ZrS₂ [P2₁/m]; r2SCAN; length of lattice vector a: 5.100 Å; b-axis lattice constant: 3.851 Å; cell length c: 6.597 Å; mass per unit volume: 4.186 g cm⁻³; mean nearest-neighbour distance: 2.573 Å; lattice angle β of the conventional cell: 108.0 deg; vs measured: ZrS2 (hexagonal, P-3m1): density 3.87 g/cm³
AuAg₃La₂Si₄ [C222]; r2SCAN; length of lattice vector a: 6.123 Å; b-axis lattice constant: 10.55 Å; cell length c: 6.097 Å; mass per unit volume: 7.681 g cm⁻³; mean nearest-neighbour distance: 2.632 Å; shortest Au–neighbor distance in the first coordination shell: 2.595 Å
Sc₂CaO₄ [Fd3̄m]; r2SCAN; length of lattice vector a: 9.068 Å; mass per unit volume: 3.457 g cm⁻³; mean nearest-neighbour distance: 2.142 Å; mean bond length at the Ca site for 4-fold coordination: 2.218 Å; vs measured: Sc2CaO4 (Pnma): density 3.89 g/cm³
LaHBrI [R3m]; HSE06+D3; length of lattice vector a: 4.152 Å; cell length c: 22.73 Å; mass per unit volume: 5.088 g cm⁻³; mean nearest-neighbour distance: 2.770 Å; shortest La–neighbor distance in the first coordination shell: 2.398 Å; longest La–neighbour distance in the first coordination sphere: 2.398 Å
wurtzite BN, uniaxial strain ∥ [11̄00]: -1.2%; r2SCAN; length of lattice vector a: 2.525 Å; cell length c: 4.214 Å; mass per unit volume: 3.519 g cm⁻³; mean nearest-neighbour distance: 1.548 Å; shortest B–neighbor distance in the first coordination shell: 1.548 Å; longest B–neighbour distance in the first coordination sphere: 1.578 Å; vs measured: unstrained BN (w-BN, wurtzite-like, P63mc): density 3.49 g/cm³; unstrained BN (wurtzite, P63mc): a = 2.55 Å (300 K)
GaAl₃O₄ [P1], uniaxial strain ∥ [001]: +1.2%; r2SCAN; length of lattice vector a: 4.989 Å; b-axis lattice constant: 4.993 Å; cell length c: 5.718 Å; mass per unit volume: 3.001 g cm⁻³; mean nearest-neighbour distance: 1.808 Å; shortest Ga–neighbor distance in the first coordination shell: 1.938 Å
Al₂BaO₄ [Ama2], (001) biaxial strain, ε = +2%; r2SCAN; length of lattice vector a: 8.984 Å; b-axis lattice constant: 9.307 Å; cell length c: 5.090 Å; mass per unit volume: 3.985 g cm⁻³; mean nearest-neighbour distance: 1.910 Å; shortest O–neighbor distance in the first coordination shell: 1.757 Å; vs measured: unstrained Al2BaO4 (P63): density 3.99 g/cm³
PtRhGe [F4̄3m]; r2SCAN; length of lattice vector a: 5.753 Å; mass per unit volume: 12.93 g cm⁻³; mean nearest-neighbour distance: 2.491 Å
TiSiC₂ [R3m], uniaxial strain ∥ [0001]: -1%; r2SCAN; length of lattice vector a: 3.190 Å; cell length c: 15.87 Å; mass per unit volume: 3.560 g cm⁻³; mean nearest-neighbour distance: 1.924 Å; shortest C–neighbor distance in the first coordination shell: 1.886 Å; longest C–neighbour distance in the first coordination sphere: 2.067 Å
CsF₃ [R3̄m]; HSE06; length of lattice vector a: 5.464 Å; cell length c: 9.381 Å; mass per unit volume: 3.901 g cm⁻³; mean nearest-neighbour distance: 2.018 Å
Mo3Co3Al2 [R32], at 4 GPa; r2SCAN; length of lattice vector a: 6.916 Å; cell length c: 7.531 Å; mass per unit volume: 8.281 g cm⁻³; mean nearest-neighbour distance: 2.412 Å; shortest Al–neighbor distance in the first coordination shell: 2.542 Å; longest Al–neighbour distance in the first coordination sphere: 3.009 Å
CdBr₂ [R3̄m]; r²SCAN+D3(BJ); length of lattice vector a: 3.989 Å; cell length c: 37.84 Å; mass per unit volume: 5.203 g cm⁻³; mean nearest-neighbour distance: 2.784 Å; mean bond length at the Br site for 3-fold coordination: 2.784 Å; vs measured: CdBr2 (hexagonal): density 5.192 g/cm³
Sc4Bi3Te [Cmmm]; r2SCAN; length of lattice vector a: 8.456 Å; b-axis lattice constant: 11.96 Å; cell length c: 4.228 Å; mass per unit volume: 7.256 g cm⁻³; mean nearest-neighbour distance: 2.983 Å; mean bond length at the Bi site for 6-fold coordination: 2.985 Å
Si₂CGe [P3m1], (0001) biaxial strain, ε = +2.4%; r2SCAN; length of lattice vector a: 3.534 Å; cell length c: 5.858 Å; mass per unit volume: 3.690 g cm⁻³; mean nearest-neighbour distance: 2.058 Å; shortest C–neighbor distance in the first coordination shell: 1.919 Å; longest C–neighbour distance in the first coordination sphere: 2.112 Å
InScSb₂Te₆ [R3m]; r²SCAN+rVV10; length of lattice vector a: 4.231 Å; cell length c: 61.62 Å; mass per unit volume: 6.096 g cm⁻³; mean nearest-neighbour distance: 2.958 Å
TaRuN [P4/nmm]; r2SCAN; length of lattice vector a: 3.005 Å; cell length c: 7.937 Å; mass per unit volume: 13.72 g cm⁻³; mean nearest-neighbour distance: 2.134 Å; avg. NN distance (Ru): 2.121 Å
Th₂N₂Se [P3̄m1]; r2SCAN; length of lattice vector a: 4.040 Å; cell length c: 7.194 Å; mass per unit volume: 9.325 g cm⁻³; mean nearest-neighbour distance: 2.527 Å; shortest Th–neighbor distance in the first coordination shell: 2.369 Å; longest Th–neighbour distance in the first coordination sphere: 2.398 Å; vs measured: a = 4.029, c = 7.156 Å (Ce2O2S type, X-ray diffraction), density 9.43 g/cm³ (Ce2O2S type, X-ray density, X-ray diffraction)
1T-PtSe₂; r²SCAN+D3(BJ); length of lattice vector a: 3.728 Å; cell length c: 5.241 Å; mass per unit volume: 9.290 g cm⁻³; mean nearest-neighbour distance: 2.513 Å; mean bond length at the Se site for 3-fold coordination: 2.513 Å; vs measured: a = 3.732, c = 5.072 Å (CdI2 type), density 9.53 g/cm³
Zn₄MgSe₃Te₂ [Cm]; HSE06; length of lattice vector a: 13.89 Å; b-axis lattice constant: 4.201 Å; cell length c: 10.29 Å; mass per unit volume: 4.946 g cm⁻³; mean nearest-neighbour distance: 2.516 Å; lattice angle β of the conventional cell: 119.6 deg
Pd₂Mg₃Ca₂ [C2/m]; r2SCAN; length of lattice vector a: 10.58 Å; b-axis lattice constant: 4.293 Å; cell length c: 7.675 Å; mass per unit volume: 3.809 g cm⁻³; mean nearest-neighbour distance: 2.826 Å; lattice angle β of the conventional cell: 113.8 deg
AuV [P4/nmm], at a pressure of 8 GPa; r2SCAN; length of lattice vector a: 3.154 Å; cell length c: 5.978 Å; mass per unit volume: 13.85 g cm⁻³; mean nearest-neighbour distance: 2.635 Å; shortest V–neighbor distance in the first coordination shell: 2.598 Å; longest V–neighbour distance in the first coordination sphere: 2.806 Å
HgZn₂CdSeTe₃ [Cm]; HSE06; length of lattice vector a: 8.823 Å; b-axis lattice constant: 8.790 Å; cell length c: 6.291 Å; mass per unit volume: 6.163 g cm⁻³; mean nearest-neighbour distance: 2.624 Å; lattice angle β of the conventional cell: 90.17 deg
Cd₄S₂SeTe [R3m], uniaxial strain ∥ [11̄00]: -0.75%; r2SCAN; length of lattice vector a: 4.297 Å; cell length c: 42.48 Å; mass per unit volume: 5.254 g cm⁻³; mean nearest-neighbour distance: 2.603 Å; shortest Cd–neighbor distance in the first coordination shell: 2.533 Å; longest Cd–neighbour distance in the first coordination sphere: 2.822 Å
LaSc4 [I4/mmm], +2.4% uniaxial strain along [001]; PBEsol; length of lattice vector a: 3.274 Å; cell length c: 24.04 Å; mass per unit volume: 4.109 g cm⁻³; mean nearest-neighbour distance: 3.240 Å; shortest Sc–neighbor distance in the first coordination shell: 3.232 Å; longest Sc–neighbour distance in the first coordination sphere: 3.500 Å